Formula & System & Method & Sc–C distance (bond broken in the reaction) [Å] & MBO(Sc–C) for the bond broken during the reaction & H–O distance (bond broken in the reaction) [Å] & MBO(H–O) for the bond broken during the reaction & d(Sc–O) for the bond formed by the reaction [Å] & Scandium-oxygen bond order from Mayer analysis for the bond that the reaction forms \\
\hline
the reactant complex of the gas-phase protolysis ScCp2Cl + CH3OH → Sc(CH3O)CpCl + CpH & singlet & ωB97X-D3(BJ) & 2.45 & 1.81 & 0.97 & 0.89 & 2.28 & 0.33 \\